Computed values

Compound & Method & Remark & Result \\
\hline
reaction Al(N(CH3)2)(Cp)* → Al(Cp)* + N(CH3)2* on Al-terminated θ-CuAl2(001) & rev-vdW-DF2 & this method missed its lab check & forward activation barrier from the adsorbed reactant 0.88 eV \\
the reaction RuO(CH2CHCHCH2)* → Ru(CH2CHCHCH2)* + O* on Ru(10-11) & rev-vdW-DF2 & this method missed its lab check & forward activation barrier from the adsorbed reactant 0.30 eV \\
CH₃C(CH)NC* fragmentation step giving CH₃CCH* + CN* on a CoSi(100) slab with an Co/Si mixed termination & r2SCAN+rVV10//rev-vdW-DF2 & the same calculation in rev-vdW-DF2 missed its lab check; the slab's lower magnetic state isn't used & forward activation barrier from the adsorbed reactant 0.94 eV \\
CH₃C(CH₂)O* dissociation into CH₃CO* and CH₂* on Mo(110) & optB88-vdW//rev-vdW-DF2 & the same calculation in rev-vdW-DF2 missed its lab check & forward activation barrier from the adsorbed reactant 0.69 eV \\
CH₃C* → CH₂C* + H* on the Si-terminated tetragonal MoSi₂(112) surface & r2SCAN+rVV10//rev-vdW-DF2 & the same calculation in rev-vdW-DF2 missed its lab check & forward activation barrier from the adsorbed reactant 1.39 eV \\
dissociation of adsorbed COH into adsorbed OH and C on Si/Ti-terminated C54 TiSi₂(131) (a < b < c setting) & optB88-vdW//rev-vdW-DF2 & the same calculation in rev-vdW-DF2 missed its lab check; the surface itself rearranges & forward activation barrier from the adsorbed reactant 0.23 eV \\
the reaction CCCCC* → CCCC* + C* on Rh(111) & RPBE//rev-vdW-DF2 & - & forward activation barrier from the adsorbed reactant 1.14 eV \\
elementary step *Al(N(CH₃)₂)2Br → *Al(N(CH₃)₂)Br + *N(CH₃)₂ over the Al–Sc-terminated Al₃Sc (111) facet & rev-vdW-DF2 & this method missed its lab check & forward activation barrier from the adsorbed reactant 0.64 eV; energy of the activated complex relative to the reactant in the gas phase -1.51 eV \\